Ca2O3Sr(10-10) surface (space group P-3m1), 12.0 Å film by DFT-r2SCAN → specific surface energy 2.03 J/m2
BaHgKSb(110) surface (space group F-43m), 14.4 Å film by DFT-PBEsol → specific surface energy 0.38 J/m2
Cu2Ga2ScY(11-20) surface (space group P-3m1), 8.5 Å film by DFT-HSE06 (remark: doubtful: it includes the strain energy of another functional's geometry) → specific surface energy 1.61 J/m2
Pd4ScSn2Y(11-20) surface (space group R-3m), 9.3 Å film by DFT-r2SCAN → specific surface energy 1.18 J/m2
Sc2RuCo (space group P4/mmm), (110) surface, 6.6 Å film by PET-OMat-S (machine-learned potential) → specific surface energy 1.74 J/m2
hafnium mononitride(11-20) surface (space group P6_3/mmc), 7.9 Å film by r2SCAN+SOC (remark: doubtful: it includes the strain energy of another functional's geometry) → specific surface energy 2.64 J/m2
PdScY(001) surface (space group Pnma), 4.2 Å film by DFT-PBEsol → specific surface energy 1.11 J/m2
Ir2CoGe4 (space group C2/m), (001) surface, 11.1 Å film by DFT-HSE06 (remark: doubtful: it includes the strain energy of another functional's geometry) → specific surface energy 1.47 J/m2